Simulation summary

Task: estimate the LAK on r2SCAN geometries result for an O atom (bonded to 2 In and 2 Zn; 2.97 Å from the defect) at an O vacancy (charge 0; the missing O was bonded to 1 In, 1 Ga and 1 Zn; nearest metals Ga at 1.7 Å, Zn at 1.7 Å, In at 2.2 Å, In at 3.0 Å and Zn at 3.3 Å) in amorphous In-Ga-Zn oxide (In:Ga:Zn = 2:1:3) (remark: such values missed their lab check; a learned potential made the glass).
Answer: quadrupole coupling C_Q of ¹⁷O 2.80 MHz

Task: estimate the HSE06 hybrid DFT result for monoclinic (P21/c) HfO2 with Sc on 9.38% of the cation sites and V on 9.38% of the cation sites (stress-free, one quasi-random Hf26Sc3V3O64 cell).
Answer: mean static permittivity (at fixed strain) 20.8, lowest principal static permittivity (at fixed strain) 15.4, middle principal static permittivity (at fixed strain) 21.6 and highest principal static permittivity (at fixed strain) 25.3

Q: What does r2SCAN meta-GGA give for monoclinic (P21/c) Hf0.5Zr0.5O2 with Ga on 6.25% of the cation sites and P on 6.25% of the cation sites (stress-free, one quasi-random Hf14Zr14Ga2P2O64 cell)?
A: The mean static permittivity (at fixed strain) is 20.2, the lowest principal static permittivity (at fixed strain) is 16.4, the middle principal static permittivity (at fixed strain) is 20.8 and the highest principal static permittivity (at fixed strain) is 23.3.

Q: What does PBEsol with a finer k-mesh on r2SCAN+rVV10 geometries give for an MFM capacitor of tetragonal (P4mm) PbTiO3 (001) with its Ru-terminated RuAl(001) top and bottom electrodes shorted (16-cation-plane film, TiO2-terminated at the bottom and PbO-terminated at the top, RuAl (CsCl type) strained to the film in-plane lattice, sharp interfaces, single domain, polarization up, toward the top electrode) (remark: the same calculation in HSE06 missed its lab check; the electrode is strained by up to 8.0%)?
A: The electron barrier (interface that the polarization points away from) is 0.59 eV, the electron barrier (interface that the polarization points toward) is 0.40 eV, the hole barrier (interface that the polarization points away from) is 1.10 eV and the hole barrier (interface that the polarization points toward) is 1.29 eV.

Task: estimate the r2SCAN meta-GGA result for an In atom (with a share of the trapped electrons; neighbours O at 2.05, 2.12 and 2.18 Å; nearest metal In at 2.81 Å; 3.8 Å from the defect) at interstitial H (charge -1; as a hydroxyl; nearest metals In at 2.6 Å, In at 2.6 Å, In at 2.7 Å, Ga at 3.1 Å and In at 3.1 Å) in In-Ga-Zn oxide (amorphous, 4:1:1 metal atomic ratio) (remark: not checked against measurements; a learned potential made the glass; metals trap two of the electrons, and in HSE06 such forms are almost never as stable as charge +1; includes a lasting rearrangement of the glass; without the cell's charged background, about 0.2 eV higher per unit of positive charge; with the core hole its sign may differ).
Answer: initial-state In 1s binding-energy shift (relative to its element's mean in the defect-free film) 0.50 eV and initial-state In 1s binding-energy shift (relative to the same atom without the defect) 0.30 eV

Q: What does LAK on r2SCAN geometries give for α-Ga2O3 (R-3c) with Ti/(Ti+Ga) = 6.25% (2.6×10²¹ cm⁻³) (periodic neutral dopants, r2SCAN lattice of the undoped material, dopant site symmetry 1, SOC not included) (remark: not checked against measurements; another form is close in energy, and other methods may prefer it)?
A: The share of the conduction band edge on Ti is 0.8 % and the spin splitting of the conduction band edge (minority minus majority) is 0.015 eV.

Task: estimate the r2SCAN ΔSCF on r2SCAN+rVV10 geometries result for a C atom (bonded to 2 H, N and C; C-N 1.46 Å, C-C 1.53 Å; one of 3 alike) of intact adsorbed Hf(NEtMe)4 on clean bixbyite In2O3(111) surface (surface coverage 0.56 nm⁻²) (remark: not checked against measurements).
Answer: core-level C 1s binding-energy shift (relative to C bonded to 2 H, N and C in gaseous Hf(NEtMe)4) 0.00 eV, initial-state part of the C 1s shift (relative to C bonded to 2 H, N and C in gaseous Hf(NEtMe)4) 0.87 eV and final-state (screening) part of the C 1s shift (relative to C bonded to 2 H, N and C in gaseous Hf(NEtMe)4) -0.87 eV

Q: What does r2SCAN+rVV10 on rev-vdW-DF2 geometries give for an ordered monolayer of the phosphonic acid C10H6F17O3P (R-PO(OH)2 → RPO3H* + H*, R = 1H,1H,2H,2H-perfluorodecyl, H* on a surface anion) on bare tetragonal SrTiO3(001), SrO-ended (remark: not checked against measurements; a small difference, which magnifies errors; at one density or more, protons moved, so the layer isn't quite the equation's product; at one density or more, includes a rearrangement of the surface)?
A: The reaction energy per added molecule (on going from 1.65 to 2.20 per nm², negative if favourable) is -4.3 eV and the reaction energy per added molecule (on going from 2.20 to 3.30 per nm², negative if favourable) is -3.0 eV.